Q: What does DFT-r2SCAN give for 1T-LiVS2?
A: The calculated energy gap is 0.00 eV.